Simulation summary

r2SCAN meta-GGA gives a Ga atom (with a share of the trapped electrons; neighbours O at 1.82, 1.89 and 1.89 Å; nearest metal In at 3.05 Å; 1.81 Å from the defect) at an O vacancy (charge 0; the missing O was bonded to 2 In and 1 Ga; nearest metals Ga at 1.8 Å, In at 2.1 Å, In at 2.6 Å, In at 3.1 Å and In at 3.2 Å) in amorphous multicomponent oxide with In, Ga and Zn cations in a mole ratio of 10:1:1 (remark: not checked against measurements; a learned potential made the glass; it may ionize in a larger cell; with the core hole its sign may differ) an initial-state Ga 1s binding energy relative to the average for gallium in the defect-free film of 0.13 eV and a ΔEB(Ga 1s, initial state) with respect to the same site in the defect-free cell of 0.28 eV.